{"compound": "copper alloyed with 0.42% zirconium and having 30 nm grains with Σ5(310) boundaries", "method": "Our DFT code (PBE) with saddles", "self-diffusion activation energy in the solute-covered boundary [eV]": 1.35, "solute concentration within the grains [at%]": 0.037, "E_seg [eV]": -1.63, "log10 lifetime (h)": 6.25}
{"compound": "moncheite (platinum ditelluride)", "method": "optB86b-vdW", "energy barrier for interlayer sliding [meV/Å²]": 11.25, "sliding energy barrier (higher value if there are two interlayer gaps) [meV/Å²]": 11.25}
{"compound": "Na2B3N3Se", "space_group": "P321", "method": "r²SCAN+rVV10", "D_calc [g/cm³]": 2.53, "cohesive energy per atom [eV per atom]": 5.52}
{"compound": "SnGeO3", "space_group": "R-3", "method": "G0W0 with the Bethe-Salpeter equation (from r²SCAN)", "lowest zero-momentum exciton energy EX (G0W0/BSE) [eV]": 4.40, "calculated exciton binding energy included in the optical gap [eV]": 0.35}
{"compound": "Au13Cu5Cs2", "space_group": "C2/m, No. 12", "method": "GGA-PBE", "magnetic moment per atom [Bohr magnetons per atom]": 0.0}
{"compound": "CeRuGe", "space_group": "P4/nmm", "system": "(001) surface", "method": "r²SCAN", "specific surface energy [J/m²]": 0.6}
{"compound": "B in −1% strained Si(001) in the presence of As (Δμ = −0.75 eV)", "method": "r²SCAN", "clearing chemical potential [eV]": -0.975, "mean surface stress τ [N/m]": 1.85, "distance to the nearest phase boundary [eV]": 0.22, "E_seg [eV]": -0.165}
{"compound": "ThBe2N2", "space_group": "P-3m1, No. 164", "method": "r²SCAN", "magnetic moment per atom [Bohr magnetons per atom]": 0.0}
{"compound": "Ga PKA in GaP (ε = −1%)", "method": "VASP (LDA)", "minimum recoil energy for displacement [eV]": 9.86, "vacancy–interstitial pair formation energy [eV]": 5.55, "Ea (return) [eV]": 0.426, "relaxation volume per defect pair [Å³]": -4.06}
{"compound": "CdTlNaF6", "space_group": "Imm2, No. 44", "system": "element: F, temperature: 800, vacancies: 0", "method": "PET-MAD, by classical dynamics", "remark": "the mean slope of a curved Arrhenius plot", "Ea for F diffusion (perfect crystal, uMLIP-MD) [eV]": 0.65}
{"compound": "Sb in Ag at 392 °C and −1.5 GPa", "method": "VASP (PBE)", "remark": "positive pressure is hydrostatic tension", "binding energy of the vacancy–solute complex [eV]": 0.289, "exchange barrier [eV]": 0.476, "solute relaxation volume [Å³]": 7.69, "common logarithm of the diffusion constant of the solute in cm²/sec": -12.32}
{"compound": "H|Ge1Si2|H at +3% strain with 12.5×10¹² electrons per cm²", "method": "Our DFT code (LDA, rigid bands)", "Stark shift ΔEg [meV]": 20, "VG [V]": 1.32, "capacitive equivalent oxide thickness (CET) [nm]": 1.74}